{"compound": "Ni3AlSi2", "space_group": "#191", "system": "(0001) slab, no spin", "method": "DFT (r2SCAN)", "surface energy per unit area [J/m2]": 1.88}
{"compound": "Au2SbSe3", "space_group": "#2", "method": "r2SCAN+rVV10", "mean atomic volume [Å³/atom]": 24.9}
{"compound": "Mg2RuO4", "space_group": "#91", "method": "DFT (r2SCAN)", "net spin moment [μB/atom]": 0.00}
{"compound": "YNiZn4", "space_group": "P63/mmc", "method": "DFT (r2SCAN)", "shear modulus G [GPa]": 54, "E-modulus [GPa]": 138}